Simulation summary

Formula	System	Functional	Ru 3d5/2 binding energy (referenced to the Fermi level, calibrated to one measured line) [eV]	XPS chemical shift of Ru 3d5/2 from the substrate component [eV]
pristine Ru(10-10)	surface Ru atom (bonded to 12 Ru; 2.2 Å below the surface's top heavy atom; one of 8 alike)	RPBE ΔSCF on r2SCAN+rVV10 geometries	280.14	0.14